Computed values

Compound & Space group & Case & Functional & Calculated VBM–CBM gap [eV] \\
\hline
KLiMoO4 & I-4 & on the lattice of KLiCrO4 & HSE06 & 6.24 \\
ordered SnCdS₁.₅Se₀.₅ & Pmm2 & fixed Pb₂Cd₂S₃Se cell & WC & 0.45 \\
Nb1 Se5 W1 & P2₁/m & - & HSE06 & 0.00 \\
Ag3 Fr4 Na1 S4 & C2/m & at 1 gigapascals & HSE06 & 2.66 \\